First-principles data

According to PET-OMat-S (machine-learned potential), In$_{4}$Ga$_{2}$Sb$_{5}$P in C2 has an arithmetic mean of the Voigt and Reuss shear moduli of 10.28 GPa, a polycrystalline Young's modulus (Hill) of 28.38 GPa, an ω$_{max}$(Γ) of the simulation cell of 190.5 cm^-1, a Poisson's ratio (Voigt–Reuss–Hill average) of 0.381, a speed of sound (longitudinal, polycrystalline) of 2.854 km/s and a shear sound speed (polycrystalline) of 1.253 km/s.
According to SevenNet-l3i5 (machine-learned potential), HfTi$_{3}$Ni$_{4}$Ga$_{2}$Bi$_{2}$ in C2 has an arithmetic mean of the Voigt and Reuss shear moduli of 27.78 GPa, a polycrystalline Young's modulus (Hill) of 77.02 GPa, an ω$_{max}$(Γ) of the simulation cell of 260.6 cm^-1, an energy relative to the composition-weighted average of Hf$_{2}$Ni$_{2}$GaBi and Ti$_{2}$Ni$_{2}$GaBi in their I$\bar{4}$2d forms of 9.302 meV/atom, a Poisson's ratio (Voigt–Reuss–Hill average) of 0.386 and a speed of sound (longitudinal, polycrystalline) of 4.155 km/s.
According to PET-OMat-S (machine-learned potential), BaSr$_{2}$Fe$_{2}$O$_{6}$ in I4/mmm (remark: not the ground state) has an arithmetic mean of the Voigt and Reuss shear moduli of 49.38 GPa, a polycrystalline Young's modulus (Hill) of 127.4 GPa, a c$_{11}$ of 146.3 GPa, a c$_{12}$ of 98.68 GPa, a c$_{13}$ of 59.00 GPa and a c$_{33}$ of 185.4 GPa.
At the PET-OMat-S (machine-learned potential) level, La$_{3}$Zn$_{2}$Al in P4/mmm shows an arithmetic mean of the Voigt and Reuss shear moduli of 23.18 GPa, a polycrystalline Young's modulus (Hill) of 59.45 GPa, a c$_{11}$ of 62.00 GPa, a c$_{12}$ of 37.31 GPa, a c$_{13}$ of 37.31 GPa and a c$_{33}$ of 61.80 GPa.